{"compound": "YNiP2", "space_group": "No. 119", "method": "SOGGA11", "ρλ figure of merit for basal-plane transport [10⁻¹⁶ Ω m²]": 17.76, "c-axis resistivity–mean free path product [10⁻¹⁶ Ω m²]": 14.45}
{"compound": "HfTa2NbC4", "space_group": "Pmmm", "system": "on the lattice of VTa2NbC4", "method": "GGA-PBEsol", "electron-phonon coupling constant λ": 0.596, "electron mean free path at 300 K [nm]": 6.254}
{"compound": "Cu3AsTe4", "space_group": "No. 215", "system": "under 0.5 GPa", "method": "SevenNet-0 (machine-learned potential)", "wavenumber of the lowest-lying optical phonon at the Brillouin zone centre (negative if imaginary) [cm⁻¹]": 29.58}
{"compound": "Ag2BiGaSe4", "space_group": "I-4", "method": "vdW-DF3-opt2", "mean atomic volume [Å3/atom]": 28.3}
{"compound": "TaNbGe", "space_group": "No. 69", "method": "r²SCAN", "D(E) averaged from about 0.2 eV below to about 0.2 eV above EF [states/eV per atom]": 0.606, "intraband plasma frequency ωp (isotropic average) [eV]": 3.459, "ρ0λ averaged over transport directions [10⁻¹⁶ Ω m²]": 15.39}
{"compound": "Y6TeO12", "space_group": "No. 148", "method": "SevenNet-l3i5 (machine-learned potential)", "ΔHf [eV atom⁻¹]": -3.11}
{"compound": "In2Al5P3As4", "space_group": "No. 160", "method": "r²SCAN", "remark": "without LO-TO splitting", "highest Γ-point phonon frequency [cm⁻¹]": 456}
{"compound": "La3MnSb", "space_group": "No. 99", "method": "optB88-vdW", "remark": "without LO-TO splitting", "highest Γ-point phonon frequency [cm⁻¹]": 206}
{"compound": "ScAg2Si2", "space_group": "No. 139", "method": "HISS", "mean atomic volume [Å3/atom]": 17.4}
{"compound": "HfV3Ru4", "space_group": "No. 123", "method": "HSEsol", "D(E) averaged from about 0.2 eV below to about 0.2 eV above EF [states/eV per atom]": 0.329, "spin polarization near EF [%]": 50.62, "largest local magnetic moment (spin contribution) [μ_B]": 2.018}
{"compound": "NaLiSe", "space_group": "No. 216", "method": "HSE", "ΔHf [eV atom⁻¹]": -1.22}
{"compound": "InAl4SbAs4", "space_group": "No. 44", "method": "HSE", "calculated minimum direct band gap [eV]": 1.652}
{"compound": "W3Ru", "space_group": "Pm-3n", "method": "PBEsol+DMFT", "largest lasting magnetic moment of any d shell in the paramagnetic regime [μ_B]": 0.144, "largest equal-time local magnetic moment of any d shell [μ_B]": 1.562, "quasiparticle mass enhancement": 1.056}
{"compound": "WIrCu", "space_group": "P4/nmm", "method": "OFR2", "calculated band gap [eV]": 0.00}
{"compound": "Cu4ZrS4", "space_group": "No. 121", "method": "r2SCAN+SOC", "ΔHf [eV atom⁻¹]": -0.72}
{"compound": "NiAuIn4", "space_group": "No. 123", "method": "rSCAN", "remark": "doubtful", "D(E) averaged from about 0.4 eV below to about 0.4 eV above EF [states/eV per atom]": 0.392}
{"compound": "AgZrZn2", "space_group": "No. 123", "method": "GGA-PBEsol", "remark": "without LO-TO splitting", "highest Γ-point phonon frequency [cm⁻¹]": 199}
{"compound": "Mg3ZrTi2N6", "space_group": "C2/m", "method": "optB88-vdW", "remark": "doubtful", "electron band mass [mₑ]": 0.44}
{"compound": "KGaSnS4", "space_group": "No. 82", "system": "biaxially strained by -0.75% in the (001) plane", "method": "rev-vdW-DF2", "calculated minimum direct band gap [eV]": 2.330, "experiment": "unstrained KGaSnS4 (cubic, Pa-3): band gap 2.1 eV"}
{"compound": "BaPd2P4", "space_group": "No. 139", "method": "LDA", "remark": "doubtful: it includes the strain energy of another functional's geometry", "ΔHf [eV atom⁻¹]": -0.73}
{"compound": "VMoP2", "space_group": "No. 26", "method": "N12", "ΔHf [eV atom⁻¹]": -0.93}
{"compound": "NaAg3HfS4", "space_group": "No. 215", "system": "shear strain of +3.38% between the [001] and [110] directions", "method": "HSE", "calculated band gap [eV]": 2.38}
{"compound": "TaNbInC", "space_group": "No. 164", "method": "MACE-MPA-0 (machine-learned potential)", "elastic constant C44 [GPa]": 73.40, "Poisson's ratio from the Hill-averaged bulk and shear moduli": 0.288, "isotropic aggregate VP [km s⁻¹]": 5.196, "transverse sound velocity vt of the polycrystalline aggregate [km s⁻¹]": 2.837, "Debye temperature from elastic constants [K]": 372.8}
{"compound": "PtPd2Cu", "space_group": "No. 65", "method": "GGA-PBEsol", "remark": "without LO-TO splitting", "highest Γ-point phonon frequency [cm⁻¹]": 253}